DFT results

formula  symmetry  theory  result  measured
ordered NaTa0.5Nb0.5O3  No. 225  PBE  Poisson's ratio (Voigt–Reuss–Hill average) 0.260; polycrystalline longitudinal elastic wave velocity v_l 7.773 km s⁻¹; transverse elastic wave velocity in the polycrystal 4.428 km s⁻¹; Debye temperature (elastic) 630.0 K  -
Sc4CN3  No. 221  PBEsol  Poisson's ratio (Voigt–Reuss–Hill average) 0.212; polycrystalline longitudinal elastic wave velocity v_l 9.591 km s⁻¹; transverse elastic wave velocity in the polycrystal 5.798 km s⁻¹; Debye temperature (elastic) 845.6 K  -
AlAgK2Cl6  No. 225  LDA  Poisson's ratio (Voigt–Reuss–Hill average) 0.360; polycrystalline longitudinal elastic wave velocity v_l 4.468 km s⁻¹; transverse elastic wave velocity in the polycrystal 2.086 km s⁻¹; Debye temperature (elastic) 245.3 K  -
3C-gallium(III) phosphide  -  PBE+D3(BJ)  Poisson's ratio (Voigt–Reuss–Hill average) 0.237; Vickers hardness H_V from an empirical formula 7.990 GPa; polycrystalline longitudinal elastic wave velocity v_l 6.091 km s⁻¹; transverse elastic wave velocity in the polycrystal 3.574 km s⁻¹; Debye temperature (elastic) 433.2 K  Poisson's ratio = 0.31 (single crystal), Knoop hardness = 964 kgf/mm², or 9.45 GPa (zincblende), longitudinal speed of sound = 6.32 km/s (298 K), transverse speed of sound = 3.75 km/s, Debye temperature = 446 K (300 K)